First-principles data

corundum-type Ga2O3, substitutional Gd on the Ga site (Gd_Ga)
functional: r²SCAN
Bader charge of the Gd atom in charge state 0: 2.17 e